Computed values

## zircon-type calcium chromate, neutral calcium vacancy defect (v_Ca), 36-atom simulation cell, with respect to the elemental phases
r²SCAN+rVV10 results
remark: doubtful: it includes the strain energy of another functional's geometry
formation energy: 12.37 eV

## tantalum tungsten molybdenum nitride TaWMo2N4 (space group P3m1), neutral molybdenum-on-tantalum antisite defect (Mo_Ta), 32-atom simulation cell, with respect to the elemental phases
DFT (PBEsol) results
formation energy: 1.12 eV

## ordered Ge0.875Si0.125 (space group P3m1), neutral germanium vacancy defect (v_Ge) (site 3 of 7), Si-rich limit, 32-atom supercell
DFT (PBEsol) results
remark: doubtful
formation energy: 2.29 eV

## titanium niobium nitride Ti4NbN5 (space group C2/m), neutral boron in an interstitial position (B_i), 30-atom simulation cell, with respect to the elemental phases
r2SCAN meta-GGA results
formation energy: 4.68 eV

## NaLiNb2O6 (space group R3), neutral H interstitial, 40-atom cell, from the pure elements
SevenNet-0+D3(BJ) (machine-learned potential) results
formation energy: -0.29 eV

## ε-InSe (space group P-6m2), neutral Se vacancy (site 1 of 2), 32-atom cell, Se-rich
PBE+D4 results
remark: doubtful: it includes the strain energy of another functional's geometry
formation energy: 2.34 eV

## rock-salt SrO (space group Fm-3m), neutral H interstitial, 32-atom cell, O-rich
MACE-MPA-0+D3(BJ) (machine-learned potential) results
formation energy: 0.75 eV

## In4N3P (space group P-43m), neutral phosphorus self-interstitial (P_i), 32-atom simulation cell, with respect to the elemental phases
r2SCAN meta-GGA results
formation energy: 1.77 eV